Simulation summary

AuBa2PtSb2 [P-6m2, No. 187]
functional: anisotropic Eliashberg theory in PBEsol
superconducting critical temperature Tc (anisotropic Migdal–Eliashberg): 0.4 K

BCa3N3 [P4/mmm, No. 123]
functional: DFT (r2SCAN)
ion-clamped dielectric constant: 4.88
frequency of the lowest-lying optical mode: 109 1/cm
wavenumber of the highest vibrational mode at the Brillouin zone center with TO–LO splitting: 1775 1/cm
dielectric factor 1/ε∞ − 1/ε0 in the Fröhlich coupling: 0.141

BeLa2N2 [I4/mmm, No. 139]
functional: isotropic Eliashberg theory in PBEsol
superconducting Tc within the isotropic approximation to Eliashberg theory: 11.6 K

BrCl7Ge2 [R3m, No. 160]
functional: rev-vdW-DF2
ΔHf: -1.0 eV per atom

BaRaSb [I4/mmm, No. 139]
functional: r²SCAN+rVV10
ΔHf: -1.0 eV per atom

HfZrSe4 [P-3m1], temperature: 300
functional: Boltzmann equation in PET-MAD, on a structure that the potential relaxed and DFT didn't
mean phonon thermal conductivity κph at 300 K from the Peierls-Boltzmann equation with a learned interatomic potential: 6.47 W/m-K
κL along the highest-κL direction (BTE, MLIP, 300 K): 9.46 W/m-K
Boltzmann-transport lattice thermal conductivity κl along the poorest-conducting direction at 300 K from a machine-learned force field: 0.49 W/m-K
MLIP-based Boltzmann-transport lattice thermal conductivity anisotropy (highest/lowest direction) at 300 K: 19.17
average isotopically pure lattice thermal conductivity at 300 K (BTE, machine-learning potential): 6.55 W/m-K
average fractional linewidth Γ/ω at T = 300 K from the phonon BTE with an ML potential: 2.7 %

CuNiO6V2 [P1, No. 1]
functional: r²SCAN+U
net magnetic moment μ: 0.1 μB per atom

N2NaNb [R-3m, No. 166]
functional: DFT (r2SCAN)
ΔHf: -1.0 eV per atom

SbAsO4 [I41/amd]
functional: DFT (r2SCAN)
ΔHf: -1.2 eV per atom

OsRuTi2 [Fm-3m, No. 225]
functional: phonons alone in PBEsol, at 300 K
electronic mean free path ℓ at T = 300 K: 44.4 nm

CaF2MoO3 [Cc, No. 9]
functional: at 0 K, r²SCAN
max. clamped EO coefficient rij: 29.25 pm/V
highest clamped EO figure of merit n³r: 197.1 pm/V
clamped n³r/ε in the optimal direction (ε parallel to the applied field): 14.15 pm/V

CaLaLiN2 [P3m1, No. 156]
functional: r²SCAN+rVV10
maximum electromechanical coupling coefficient k_t²: 15.8 %
maximum longitudinal piezoelectric strain coefficient: 78.3 pC/N
e33,max: 2.73 C/m²
maximum e31,f: 4.76 C/m²
piezoelectric voltage coefficient g33 along the direction of its maximum: 124.3 mV m/N
maximum piezoelectric energy-harvesting FOM (e31,f)²/(ε_0ε_r): 47.8 GPa